Calculations on an atomically thin sheet of ordered AlSe0.5S0.5 with DFT (PBEsol) yield an ionization energy of 6.03 eV.
With DFT (PBEsol), we obtain for a sheet of Ge2SeTe (+1.5% uniaxial strain along a shortest lattice vector) (remark: doubtful) an ionization energy of 4.34 eV.
Calculations on an atomically thin sheet of ordered MoSSe0.5Te0.5 with r2SCAN+rVV10 (remark: doubtful) yield an ionization energy of 5.91 eV.
With DFT (PBEsol), we obtain for a sheet of Bi2O2ClBr (+2% biaxial strain in its plane) (remark: doubtful) an ionization energy of 7.37 eV.
With DFT (LDA), we obtain for an atomically thin sheet of B2NP (constrained to the B2NAs lattice) an ionization energy of 5.65 eV.
With HSE12s, we obtain for an atomically thin sheet of MoSnS4 an ionization energy of 6.08 eV.
With N12-SX, we obtain for an atomically thin sheet of ordered Hf0.25Zr0.25Ti0.5Se2 (uniaxial ΔL/L0 = +1% along the in-plane direction orthogonal to a shortest lattice vector) an ionization energy of 5.65 eV.
With hybrid DFT (HSE06), we obtain for an atomically thin sheet of As5P (remark: doubtful) an ionization energy of 4.33 eV.